First-principles data

crystal & symmetry & theory & remark & E$_{form}$ [eV/atom] \\
\hline
LuTaN$_2$O & Pmc2$_1$ & MS-B86bl & doubtful: it includes the strain energy of another functional's geometry & -1.7 \\